Calculations on a vacancy of O next to interstitial H in wurtzite BeO (P63mc) (charge -1, atom: O with 4 Be at 1.58 to 1.70 Å, 2.0 Å from the defect) with r2SCAN meta-GGA yield a net Bader charge on O in the ground state of -1.72 e and a change in O Bader charge relative to the perfect crystal of 0.00 e.
With r2SCAN with semicore states, we obtain for an O atom (bonded to 3 Ga at 1.82 to 1.91 Å) in a-InGaO (In:Ga = 1:2) (undefected host, quenched structure no. 1) (remark: such values missed their lab check; a learned potential made the glass) a nuclear quadrupole coupling constant C_Q of ¹⁷O of 5.69 MHz.
With r2SCAN + one-dimensional multiphonon theory with HSE06 coupling, we obtain for an Al substitutional on La in hexagonal La2O3 (total magnetic moment 1 μB for q = +1 and 0 μB for q = 0) (remark: the host also self-traps holes; from an extrapolated curve; such values missed their lab check badly, and real capture can be far faster) a hole capture cross section by direct multiphonon emission at 300 K for the defect in charge state 0 of 1.5e-17 cm².
Calculations on the aluminum-rich antiphase boundary in CsCl-type OsAl lying on (1 1 1) with a phase shift of 1/2[1 -1 1] with r2SCAN meta-GGA yield an excess volume per area (against the perfect crystal with as many atoms) of 0.21 Å, a minimum Al–Al separation of 2.69 angstrom, a shortest Al-Os contact of 2.53 angstrom and a minimum Os–Os separation of 2.54 angstrom.
With r2SCAN on r2SCAN+rVV10 geometries, we obtain for an F atom (bonded to Mo; one of 3 alike) of intact adsorbed MoF6 on Ru(0001)-(2×2) with 0.25 ML of O in hcp sites (θ = 0.99 nm⁻²) (remark: partly dissociated, with a bond stretched by over 18%) a F Bader charge (ground state) of -0.55 e, a F Bader charge (core-hole state, incl. hole charge) of 0.03 e, an adsorbate Bader electron gain in the core-hole state (overstates charge transfer) of 0.81 and an initial-state F 1s CLS range over like atoms (max − min) of 0.38 eV.
With rev-vdW-DF2, we obtain for the dissociation of adsorbed Al(CH3)F into adsorbed Al(CH3) and F on Rh(111) (remark: this method puts whole depositions too far uphill) a ΔE_rxn (species adsorbed separately) of 1.36 eV.
With HSE06 hybrid DFT, we obtain for O vacancy in low-density a-InGaZnO4 (density 4.75 g/cm³) (structure 8, 168 atoms per cell) (remark: a learned potential made the glass; not checked against measurements; the RPA puts such levels lower in energy; corrected for the glass's own relaxation) a +2/0 transition level depth below the conduction band edge, from the global-minimum site of each charge state of 0.14 eV.
With RPBE//r2SCAN+rVV10, we obtain for the etch step (*O)Si(OH)3 + H2O(g) + H2O(g) → *OH + H2O(g) + Si(OH)4(g) (H2O breaking the last Si-O back bond, with a second H2O as the proton's relay; once the site has reacted with 2 H2O) on amorphous SiO2 with 4.1 OH per nm² (at the Si that starts bonded to O at 1.61, O at 1.61, O at 1.63 and O at 1.65 Å, whose 1.63 Å bond breaks, 1.45 nm² cell) (remark: r2SCAN+rVV10 missed its lab check on barriers; a higher saddle may lie on the way; one patch of a glass that a learned potential made; one site of one small amorphous model; the surface is metastable, as it has a lower form) an activation energy from the adsorbed state of 1.92 eV, a transition-state energy relative to the separated reactants of 1.53 eV, a transition-state energy relative to the adsorbed products of 1.82 eV and a largest forward energy span between any two states of the reaction profile, including desorption of 1.92 eV.
With B2GP-PLYP-D3(BJ)//ωB97X-D3(BJ), we obtain for fragmentation of a free TeO molecule into Te⁺ + O⁻ by inelastic electron scattering (remark: not checked against measurements) a thermochemical onset at 0 K of 11.24 eV.
Calculations on free-standing defect-free h-BN monolayer with one Ru adatom, at 2% biaxial tensile strain with HSE06+rVV10 on r2SCAN+rVV10 geometries (remark: the same calculation in r2SCAN+rVV10 missed its lab check) yield an E_sheet + E_free atom − E_sheet+atom at the most stable site of 0.98 eV and a transition-state energy for penetration relative to the free atom of 4.71 eV.
With DFT (PBEsol), we obtain for a supported Mo_5 cluster on bare θ-TaN(0001), Ta-terminated (lowest-energy geometry found, no chemical reaction with the support) (remark: the same calculation in r2SCAN+rVV10 missed its lab check) an energy gain per atom on clustering of isolated adatoms (positive if clustering is favourable) of 0.54 eV, a reaction energy for cluster(N) → cluster(N−1) + isolated adatom, all adsorbed of 0.44 eV, a ΔE per atom relative to bulk metal of 0.68 eV, a per-atom atomisation energy of the adsorbed cluster into gas-phase atoms, leaving the clean slab of 6.44 eV and an E_frag (3 + 2 atoms, fragments adsorbed) of 0.52 eV.
Calculations on near-interface V_O for SiO2 on the polar c-plane faces of 4H-SiC (0.9 Å into the amorphous SiO2 from interface 1, the Si face, (0001), of 4H-SiC against SiO2, total charge 0, reaction: Si-Si + H2 → Si-H + H-Si) with HISS (remark: one path at one site in one model; may include a change elsewhere in the stack; not checked against measurements) yield an initial-state energy on the reaction path, measured from the bare neutral site and isolated H2 of 0.84 eV, a transition-state energy, ETS, with the bare neutral site and H2 in the gas phase as the energy zero of 2.44 eV and a FS energy referenced to the separated reactants, neutral site and gas-phase H2 of -0.33 eV.
Calculations on the gas-phase ion-pair formation e⁻ + ZrMeCl → ZrCl⁺ + CH3⁻ + e⁻ with B2GP-PLYP-D3(BJ)//ωB97X-D3(BJ) (remark: not checked against measurements; a ground state's spin is unsure) yield a thermochemical onset at 0 K of 9.64 eV.
Calculations on the SiOCl + Cl⁻ channel of DEA to gaseous SiOCl2 with B2GP-PLYP-D3(BJ)//ωB97X-D3(BJ) (remark: not checked against measurements) yield a thermochemical onset at 0 K of 0.74 eV.
Calculations on the Mn-N pair (Mn on Al's site and interstitial N) in Al (Fm-3m) (separated by 3.43 Å, 2 host atoms adjacent to both, 4 Al around N, 108-site supercell) with PBEsol on rescaled r2SCAN geometries (remark: not checked against measurements; takes r2SCAN's k-mesh correction, which is too large for this functional; may not be converged with the k-mesh) yield a binding energy (positive for attraction) of -0.077 eV.
Calculations on a surface Mo atom (bonded to 10 Mo, and to Cl and Al of the adsorbate; 0.1 Å above the adsorbate-free surface's top heavy atom; one of 2 alike) beside reacted AlCl3 (split into AlCl (on Mo) and 2 × Cl (on Mo)) on clean (110) surface of molybdenum (θ = 0.89 nm⁻²) with r2SCAN on r2SCAN+rVV10 geometries (remark: other products may be lower) yield a Mo Bader charge (ground state) of -0.09 e, a Mo Bader charge (core-hole state, incl. hole charge) of -0.53 e and an initial-state Mo 3d5/2 CLS range over like atoms (max − min) of 0.14 eV.
Calculations on an O atom (bonded to 3 In; to 2 In and 2 Zn without the defect; 2.15 Å from the defect) at an O vacancy (charge +2; the missing O was bonded to 2 In and 1 Zn; nearest metals In at 2.0 Å, In at 2.1 Å, Zn at 2.8 Å, Zn at 3.3 Å and Zn at 3.5 Å) in amorphous In-Zn oxide (In:Zn = 1:1) with LAK on r2SCAN geometries (remark: such values missed their lab check; a learned potential made the glass) yield a nuclear quadrupole coupling constant C_Q of ¹⁷O of 5.75 MHz.
With DD-PBE0 on HSE06 geometries, we obtain for a vacant Si site complexed with a Mg substitutional on Si in 4H-SiC (4H polytype, charge +1, spin 3/2, on the quasi-cubic site of Si and the quasi-cubic site of Si, about C1 symmetry, nucleus: Si with 4 C at 1.85 to 1.90 Å, 1.85 Å from the atom with the most spin) (remark: a state with opposed spins is lower; the ground state is unsure; the isotropic part lacks core polarization) a ²⁹Si isotropic hyperfine coupling constant of 16.5 MHz and a ²⁹Si anisotropic hyperfine parameter b (with A∥ = a + 2b) of 0.39 MHz.
Calculations on InN with r2SCAN meta-GGA yield a radial distance R of the 3 nearest N atoms from In of 2.16 angstrom, an In–N bond-stretching force constant (3 nearest N neighbours) of 7.0 eV/Å², an interatomic distance r(In–N) to the 4th closest N atom of 2.17 angstrom and an In–N stretching force constant for the 4th nearest N atom of 6.5 eV/Å².
With RPBE on rescaled rev-vdW-DF2 geometries, we obtain for Ni/Si-terminated NiSi(111) with one Si atom 2.5 Å below the surface replaced by O (off-site relaxation of O, indices for a cell with b < a < c) (remark: the same calculation in rev-vdW-DF2 missed its lab check on pure metals; a whole plane shifted sideways, so it may depend on the slab's size; metastable, as the impurity lies over 1 eV lower away from the site) a substitution energy of O for Si (O referenced to gas-phase H2O minus H2, Si to solid Si) of 3.14 eV.
With rev-vdW-DF2, we obtain for the reaction Al(CH3CH(CH2)CH3)(Me-amd)* → Al(Me-amd)* + CH3CH(CH2)CH3* on Al-terminated RuAl(100) (Me-amd: N,N'-dimethylacetamidinate) (remark: this method puts whole depositions too far uphill) a ΔE_rxn (species adsorbed separately) of 0.35 eV.
Calculations on Al substituting on the Cu site at the (211) twin interface in the θ phase CuAl2 (energetically preferred site, antisite coverage of one per 0.74 nm²) with r2SCAN meta-GGA yield a closest Al-Cu contact of the antisite atom of 2.37 angstrom, a d_min(Al-Al) from the antisite atom of 2.66 angstrom, an Al antisite Bader charge of 0.87 e and a Voronoi volume of the Al antisite of 13.6 Å^3.
Calculations on dissolved Ge in TaC (Fm-3m) (Δμi ≤ 0 and vacancy E_f ≥ 0 as the only bounds on the rich limits, no limits from other compounds) with RPBE on r2SCAN geometries (remark: not checked against measurements) yield a Ta-rich equilibrium activation enthalpy of interstitial diffusion, with its most stable site as the zero of energy of 8.73 eV and a C-rich equilibrium activation enthalpy of interstitial diffusion, with its most stable site as the zero of energy of 9.14 eV.
Calculations on TaF3_ads → TaF2_ads + F_ads on aluminum-terminated Al3Ta(110) with rev-vdW-DF2 yield a breaking Ta-F bond distance at the TS of 2.82 angstrom, a magnitude of the TS imaginary frequency with the slab atoms held fixed of 70 1/cm, a transition-state net Bader charge of the adsorbate of -1.81 e and a zero-point energy correction to the forward activation energy of -0.01 eV.